Task: estimate the HSE06@PBE result for wurtzite AlN in P63mc (-0.5% uniaxial strain along [1-100]).
Answer: calculated band gap 5.58 eV
When unstrained AlN (2H, P63mc) is measured, the band gap is 6.2 eV (300 K).

Q: What does PET-OMAD-S (machine-learned potential) give for monoclinic TaNbGe₂Si₂ in Cm (remark: without LO-TO splitting)?
A: The maximum zone-center phonon frequency (no LO-TO splitting) is 307 cm-1.

Q: What does PBEsol give for monoclinic BaLaBiH₈ in C2?
A: The average first-shell bond length around the H site is 2.569 Å.

Q: What does r²SCAN give for Sc2InGaO6 in R3 (+3% uniaxial strain along [1-100], other dimensions held)?
A: The static ε_r is 18.4.

Q: What does PBEsol give for orthorhombic SnGeO₄ in Cmmm (under biaxial strain of +3% in the (001) plane, other dimensions fixed)?
A: The calculated E_g^dir is 0.451 eV.

Q: What does PBE0 give for InN?
A: The calculated band gap is 1.35 eV.
Experimentally, InN (P63mc) has a band gap of 0.7 eV (300 K, direct).

Task: estimate the MACE-MPA-0 (machine-learned potential) result for SrPbZr2O6 in I4mm (remark: without LO-TO splitting).
Answer: maximum zone-center phonon frequency (no LO-TO splitting) 780 cm-1

Q: What does PBE give for rhombohedral Ga₂LuAlO₆ in R3?
A: The average volume per atom is 10.5 Å³/atom.